DFT results

Task: estimate the r²SCAN+rVV10 result for a wurtzite-type Ga0.67Sc0.33N(0001) capacitor with Al-terminated RuAl(001) electrodes at zero bias (8 cation planes thick, ordered alloy with zigzag chains of the rarer cation, CsCl-type RuAl strained to fit the film, abrupt single-domain model, at the interface that the polarization points away from) (remark: not checked against measurements).
Answer: areal density of N(film)–Al(electrode) contacts 10.6 per nm², smallest interatomic separation between film-side N and electrode-side Al 1.89 Å, mean separation of film N and electrode Al atoms in contact across the interface 1.96 Å, areal density of Ga(film)–Al(electrode) contacts 4.7 per nm², smallest interatomic separation between film-side Ga and electrode-side Al 2.88 Å and mean separation of film Ga and electrode Al atoms in contact across the interface 2.89 Å